Computed values

Ba<sub>6</sub>Ni<sub>3</sub>O<sub>11</sub> (space group Immm) / r2SCAN / density: 6.37 g/cm³ / energy above competing phases: 41 meV/atom / cohesive energy: 5.05 eV/atom / states at Fermi level: 0.21 per eV per atom